Simulation summary

Ti4Si2CdSb5 (space group C2), close pair
functional: PBEsol
density of states N(E) averaged over approximately E_F ± 0.4 eV: 0.575 states/eV per atom
pair interaction energy E_int (negative values indicate attraction): 0.299 eV

TiMo2Si2C5 (space group R3m), Ta substituting for Ti, 1 in 4
functional: vdW-DF-cx
remark: doubtful: it includes the strain energy of another functional's geometry
substitution energy E_sub: 0.4 eV

CuSiO3 (space group Pmma), point defect Cl(O) (2-fold site), 1 in 18
functional: rVV10
remark: not the ground state
substitution energy E_sub: 3.2 eV

Ti2Nb2C3 (space group P-1), point defect Nb(Ti)^{×}, 28-atom cell
functional: WC
density of states N(E) averaged over approximately E_F ± 0.4 eV: 0.394 states/eV per atom

Mg6AuBi2 (space group P-62m), point defect Mg(Bi)^{×}, 27-atom cell, from the pure elements
functional: r2SCAN
formation energy E_f: 1.8 eV

AgSbH6 (space group Fm-3m)
functional: SevenNet-0 (machine-learned potential)
G_VRH: 15.43 GPa
Hill Young's modulus E_H: 44.18 GPa
C11: 158.1 GPa
C12: 81.61 GPa
C44: 7.51 GPa
maximum zone-centre vibrational frequency of the computational cell: 2212 cm^-1

In3AsS3 (space group P1)
functional: r2SCAN
a: 4.081 angstrom
cell parameter along the b axis: 7.133 angstrom
cell length c: 7.178 angstrom

NbVRu2 (space group P4/mmm), (110) surface plane, 6.2 Å film
functional: PBEsol
E_vac − E_F: 4.7 eV